DFT results

[PBE0-D3(BJ)/SMD//B3LYP-D4] H₃PO₄-assisted hydrolysis of the Si–N bond of Si(NH₂)₂-NH in the Si(NH₂)₂NH(SiH₂NH)₃ ring (a silicon nitride cluster model) in aqueous solution, associative pathway, 3 additional explicit waters, etchant concentration 1 mol/L (remark: this method missed its lab check): ΔG_rel(TS7) vs. separated reactants, H transfer, 25 °C = -27.1 kJ/mol, G(Int7, adduct) − G(separated reactants) at 25 °C = -28.5 kJ/mol, Gibbs energy of the eighth transition state relative to the separated reactants (Si-N breaks, 25 °C) = -10.5 kJ/mol, relative Gibbs energy of the post-reaction complex (25 °C, separated reactants as zero) = -85.1 kJ/mol